Calculated properties

Compound	Symmetry	System	Functional	Result
orthorhombic AuTa₃N	Cmcm	Mössbauer hyperfine parameters of 197Au	r2SCAN meta-GGA	gold quadrupole splitting Δ 3.53 mm/s; electric field gradient (EFG) Vzz at gold nuclei 32.9 ×10²¹ V/m²; Au quadrupolar asymmetry parameter ηQ 0.28
Ni3IrGe4	Pm	193Ir Mössbauer spectrum	r2SCAN meta-GGA	iridium quadrupole splitting Δ 2.03 mm/s; electric field gradient (EFG) Vzz at iridium nuclei 12.8 ×10²¹ V/m²; Ir quadrupolar asymmetry parameter ηQ 0.45